DFT-r2SCAN gives a (1 1 0)-oriented surface of zirconium disilicide (#63) (t_film = 10.7 Å) (remark: doubtful: it includes the strain energy of another functional's geometry) a specific surface energy of 1.89 J m-2.
PET-OMat-S (machine-learned potential) predicts that tellurium-site iodine (next to 3 Nb) in NbWTe₄ (#187) (1 out of 16) (remark: doubtful: it includes the strain energy of another functional's geometry) has a ΔE_sub of -0.27 eV.
DFT-PBEsol predicts that InGa₂Al₂Sb₅ (#160) has a V/N of 30.1 Å3/atom.
DFT-PBEsol gives a (0 1 0)-oriented surface of Ca₂Cu (#62) (t_film = 4.1 Å) an electron work function of 2.78 eV.
DFT-PBEsol gives a (0 1 0)-oriented surface of In₂GaAl₂As₅ (#8) (t_film = 4.1 Å) a nearest-neighbor distance averaged over all atoms of 2.446 angstrom, a film thickness (nucleus to nucleus) of 2.853 angstrom and a minimum nearest-neighbour distance of 2.400 angstrom.
DFT-PBE gives Mo substituting for In in corundum-type In2O3 (R-3c) (1 in 12) (remark: doubtful: the moment doesn't fit the electron count, so bands are partly filled on this k-mesh) a calculated maximum gap around the Fermi energy of 1.137 eV and a calculated HOMO-LUMO gap of 0.000 eV. Experimentally, undoped In2O3 (corundum type, R-3c) has a band gap of 3.0 eV (approximate).
PBE0@PBE gives B1 barium sulphide a calculated Eg (direct) of 3.893 eV. As measured, it has a smallest direct gap of 3.94 eV (NaCl type, single crystal, 2 K, direct gap at X point).
DFT-PBEsol gives the (100) surface of RhCo (C2/m) (16.6 Å film) a specific surface energy of 2.38 J m-2.
DFT-r2SCAN gives Zn₄ZrP₂As₂ (#123) (remark: doubtful: it includes the strain energy of another functional's geometry) a ΔEf of -0.38 eV/atom.
DFT-PBEsol predicts that a (1 0 0)-oriented surface of TiNbSi₂ (#71) (t_film = 3.6 Å) (remark: doubtful: it includes the strain energy of another functional's geometry) has a specific surface energy of 2.30 J m-2.
DFT-r2SCAN gives a neutral C vacancy in Ta3CN2 (R32) (24-atom cell) a mean outward displacement of first-shell atoms from the defect site of 0.024 angstrom and a displacement d_max of the most displaced host atom of 0.027 angstrom.
DFT-r2SCAN gives the neutral aluminum vacancy in Nb₆AlIn (#200) (32-site supercell) a mean outward displacement of first-shell atoms from the defect site of 0.059 angstrom and a displacement d_max of the most displaced host atom of 0.074 angstrom.
rev-vdW-DF2 gives a 2D sheet of HfSTe (#156) (3-layer stack) a cleavage energy of 0.32 J m-2.
MACE-MPA-0 (machine-learned potential) gives Co₃Cu (#221) a bulk elastic modulus of 185 GPa.
RPBE predicts that a (1 1 0)-oriented surface of WMo₄ (#87) (t_film = 4.9 Å) has an electron work function of 3.27 eV.
DFT-PBEsol predicts that the (110) surface of RePtS2Te2 (Imm2) (15.3 Å film) has an electron work function of 5.03 eV.
DFT-PBEsol gives indium-site tin (site 2 of 3) in In₅AlAs₄P₂ (#25) (1 out of 10) (remark: doubtful) a ΔE_sub of 0.74 eV.
rev-vdW-DF2 predicts that a (0 0 1)-oriented surface of orthorhombic chromium monoboride (t_film = 7.2 Å) has a near-Fermi-level density of states (DOS, window half-width ≈ 0.2 eV) of 0.854 states/eV per atom, a spin polarisation near the Fermi level of 14.37 % and a maximum spin magnetic moment on a single atom of 1.242 μB.
LAK gives zincblende tin carbide a V/N of 16.6 Å3/atom.
DFT-PBEsol gives InGaAl₂O₆ (#8) a ΔEf of -2.41 eV/atom.
DFT-PBE gives Ba₂HfO₄ (#139) a lattice constant a of 4.187 angstrom, a c of 13.51 angstrom, a density of 7.252 g/cm^3, a nearest-neighbor distance averaged over all atoms of 2.257 angstrom and a minimum nearest-neighbour distance of 2.094 angstrom.
DFT (LDA) predicts that Y2STe2 (Amm2) has a Voigt–Reuss–Hill shear modulus of 16.59 GPa, an isotropic Young's modulus in the Voigt–Reuss–Hill (VRH) scheme of 45.21 GPa, a Poisson's ratio (Voigt–Reuss–Hill average) of 0.363, an aggregate compressional wave velocity VP of 3.992 km/s, a polycrystalline shear wave velocity of 1.853 km/s and a Debye temperature from elastic constants of 195.7 K.
PBE+D3(BJ) gives a 2D sheet of Sb₄S₃SeTe₂ (#6) (3-layer stack) (remark: doubtful) an electron affinity of 4.46 eV.
r2SCAN+SOC predicts that a neutral interstitial nitrogen atom in C15 TaV₂ (24-atom cell, Ta-rich growth conditions) (remark: doubtful: it includes the strain energy of another functional's geometry) has a ΔEf of -2.01 eV.